First-principles data

formula & symmetry & method & heat of formation [eV atom⁻¹] \\
\hline
monoclinic AlAgCs4Ge2Se8 & C2 & HSE06+D3 & -0.94 \\